Simulation summary

HSE06 on r2SCAN geometries predicts that a Ga atom (neighbours O at 1.94, 1.95, 2.00 and 2.00 Å; H at 1.69 Å; nearest metal Zn at 2.91 Å; 1.69 Å from the defect) at an O vacancy holding two H (charge +2; as one H on metal and a hydroxyl; the missing O was bonded to 2 Ga and 1 Zn; nearest metals Ga at 1.9 Å, Ga at 1.9 Å, Zn at 2.6 Å, In at 3.6 Å and Ga at 3.8 Å) in low-density non-crystalline InGaZnO₄ (mass density 5.24 g/cm³) (remark: such values missed their lab check; a learned potential made the glass) has a gallium-71 quadrupolar coupling C_Q of -10.6 MHz and an EFG asymmetry parameter η of 0.73.